[r2SCAN] CaYPd6 in P4/mmm, neutral Ca vacancy, 32-atom cell: mean radial shift ⟨Δr⟩ of the defect's first neighbours (negative if inward) = -0.086 Å, maximum change in position of a host atom = 0.111 Å
[r2SCAN+rVV10] Ca2MnBr6, Mn_Ca^× defect in a sheet, 27 atoms/cell: computed largest eigenvalue gap in the neighborhood of the Fermi level = 3.200 eV, computed E_LUMO − E_HOMO = 3.200 eV
[HSE12] Bi2Te3, neutral Te vacancy (site 3 of 3) in a sheet, 30-atom cell: E_vac − E_VBM = 5.19 eV
[HSEsol] orthorhombic Y4IrTe3 in Cmmm, #65, Lu_Y defect (next to 2 Ir and 4 Te), site fraction 1/16 (remark: doubtful: the cells may differ in a second way, such as a distortion that only some of them made, so their differences needn't come from the stated change): average DOS within approximately ±0.4 eV of the Fermi level = 0.420 states/eV per atom
[r2SCAN] orthorhombic V5FeC2 in Pmn2_1, #31: ΔHf = -0.27 eV/atom
[LDA] Al8P3As4Sb in Pm, neutral As vacancy (site 3 of 4), 64-atom cell, from the pure elements (remark: doubtful: it includes the strain energy of another functional's geometry): formation enthalpy = 3.94 eV
[HSE06] tetragonal ScZrRuCo in P4mm, #99, (110) surface, 9.0 Å thick (remark: doubtful): vacuum work function = 4.16 eV
[r2SCAN+rVV10] Cs2RuCl6 in Fm-3m, Sr substituting for Cs, 1 in 8: total spin moment ms of the cell = 7 μ_B
[HISS] cubic TaIrZn2 in F-43m, #216, (110) surface, 8.7 Å thick (remark: doubtful: it includes the strain energy of another functional's geometry): surface energy per unit area = 2.19 J m-2
[r2SCAN] tetragonal MoSi in P4/nmm, #129, Va_Mo^× defect, supercell size: 32 atoms, chemical potential limit: Mo-rich: formation enthalpy = 3.49 eV
[PBEsol] tetragonal Ti8Nb in I4/mmm, #139, (001) surface, 4.0 Å thick: surface energy per unit area = 1.68 J m-2
[HISS] trigonal ordered Hf0.5Ti0.5I3 in P-31m, #162 (remark: doubtful: the cells may differ in a second way, such as a distortion that only some of them made, so their differences needn't come from the stated change): largest on-site spin moment = 0.709 μ_B